compound, symmetry, system, method, result
F4 Te1 Y2, "R3̄m, No. 166", -, r2SCAN, density 5.84 g cm⁻³; decomposition energy (negative if stable) 51 meV per atom; atomisation energy per atom 5.78 eV per atom
Ag2 As2 Sr1, "I4/mmm, No. 139", -, r2SCAN+rVV10, density 6.88 g cm⁻³; decomposition energy (negative if stable) 43 meV per atom; atomisation energy per atom 3.41 eV per atom; electronic DOS g(EF) 0.37 per eV per atom
SrIF, P63/mmc, -, an optimally tuned hybrid (PBE-based), optimally tuned αSR 51.3 %; position variance ⟨r²⟩ − ⟨r⟩² of the tuning Wannier function 3.10 Å²
Ir1 O4 Os1, "Cmmm, No. 65", -, r2SCAN, formation energy per atom -1.03 eV per atom
F1 Na1 O3 W1, "P2₁, No. 4", -, HSE06, computed VBM–CBM gap 3.49 eV
K3Na3(NO2)Br5, Cm, -, r2SCAN, maximum zone-center phonon frequency without the nonanalytic correction 1356 cm-1; position of the strongest IR band 1276 cm-1; ratio of strongest-line to total infrared intensity (I_max/I_tot) 48 %; IR intensity of the strongest mode 1055 km/mol per formula unit; total integrated infrared absorption intensity per unit volume 5.86 km/mol per Å³
ThTi2O6, C2/m, temperature: 300, Boltzmann equation in r2SCAN, "lattice thermal conductivity (κxx + κyy + κzz)/3 at 300 K (r2SCAN, BTE) 3.95 W/(m K); lattice thermal conductivity along the least conductive direction at 300 K (r2SCAN) 3.07 W/(m K); lattice thermal conductivity anisotropy κ_max/κ_min at 300 K (r2SCAN) 1.7; mean relative phonon linewidth at 300 K (r2SCAN) 5.8 %; off-diagonal fraction κOD/κL at 300 K (BTE, r2SCAN) 14 %"
Li2TiZn3, P4/mmm, -, PBE, density 4.76 g cm⁻³; decomposition energy (negative if stable) 42 meV per atom; atomisation energy per atom 2.14 eV per atom; electronic DOS g(EF) 0.55 per eV per atom
H12 Li1 Pd3 Sr4, "P4/mmm, No. 123", -, r2SCAN, computed VBM–CBM gap 0.00 eV
NaLi5Sb2, P4/mmm, -, r2SCAN, static dielectric constant 25.4
C1 N1, "Pnnm, No. 58", -, r2SCAN, magnetic moment per atom 0.00 Bohr magnetons per atom
In7 P8 Y1, "F4̄3m, No. 216", -, r2SCAN, magnetic moment per atom 0.00 Bohr magnetons per atom